We ran DFT-r2SCAN on ScICl4 (#12) and found that its high-frequency dielectric constant is 3.82.
We ran DFT-r2SCAN on SrCaNF (#160) and found that its high-frequency dielectric constant is 4.18.
We ran DFT-r2SCAN on Na2AgAsCl6 (#146) and found that its high-frequency dielectric constant is 4.05.
When InVO4 (I41/amd) is calculated with DFT-r2SCAN, the high-frequency dielectric constant is 4.44, the wavenumber of the softest optical phonon is 48 cm^-1, the frequency of the highest optical mode at the Γ point (LO–TO splitting included) is 953 cm^-1 and the width of the range with a negative dielectric constant within the 770–1250 cm⁻¹ window is 156 cm^-1.
We ran DFT-HSE06 on Na3LuTiO5 (#5) and found that its high-frequency dielectric constant is 3.42, its lowest optical phonon frequency at Γ is 80 cm^-1 and its frequency of the highest optical mode at the Γ point (LO–TO splitting included) is 678 cm^-1.
We ran DFT-r2SCAN on AgInGeS4 (#82) and found that its high-frequency dielectric constant is 6.09, its wavenumber of the softest optical phonon is 54 cm^-1, its frequency of the highest optical mode at the Γ point (LO–TO splitting included) is 400 cm^-1 and its in-phase vibration frequency of Ag and its periodic replicas is 84 cm^-1.
We ran DFT-r2SCAN on NaLiNb2O6 (R3) and found that its high-frequency dielectric constant is 4.77, its lowest optical phonon frequency at Γ is 138 cm^-1, its frequency of the highest optical mode at the Γ point (LO–TO splitting included) is 907 cm^-1 and its mean polar phonon frequency is 196 cm^-1.
We ran DFT-r2SCAN on AgRhS2 (P21/m) and found that its high-frequency dielectric constant is 12.07, its lowest optical phonon frequency at Γ is 31 cm^-1 and its frequency of the highest optical mode at the Γ point (LO–TO splitting included) is 397 cm^-1.
When Ra2SrI6 (#189) is calculated with DFT-r2SCAN, the high-frequency dielectric constant is 4.09.
When BaCeO3 (#62) is calculated with DFT-r2SCAN, the high-frequency dielectric constant is 4.93, the lowest optical phonon frequency at Γ is 56 cm^-1, the frequency of the highest optical mode at the Γ point (LO–TO splitting included) is 672 cm^-1 and the mean polar phonon frequency is 149 cm^-1.
When SnGeTe2 (P21/m) is calculated with DFT-r2SCAN, the high-frequency dielectric constant is 19.30.
We ran DFT-r2SCAN on RbK2Li(SO4)2 (P-3m1) and found that its high-frequency dielectric constant is 2.36, its wavenumber of the softest optical phonon is 70 cm^-1, its frequency of the highest optical mode at the Γ point (LO–TO splitting included) is 1219 cm^-1 and its 1/ε∞ − 1/ε_0 is 0.345.
When Pr2SiO4(CN2) (#2) is calculated with DFT-r2SCAN, the high-frequency dielectric constant is 3.78.
We ran DFT-r2SCAN on elpasolite K2LiScF6 (Fm-3m) and found that its high-frequency dielectric constant is 2.15, its wavenumber of the softest optical phonon is 62 cm^-1, its frequency of the highest optical mode at the Γ point (LO–TO splitting included) is 576 cm^-1 and its 1/ε∞ − 1/ε_0 is 0.350.
We ran DFT-r2SCAN on BeP2O6 (#96) and found that its high-frequency dielectric constant is 2.45.
When TaO2(ClO2) (#4) is calculated with DFT-r2SCAN, the high-frequency dielectric constant is 3.91, the lowest optical phonon frequency at Γ is 49 cm^-1, the frequency of the highest optical mode at the Γ point (LO–TO splitting included) is 945 cm^-1, the total hyperbolic bandwidth is 611 cm^-1 and the ω_min of the polar optical modes is 80 cm^-1.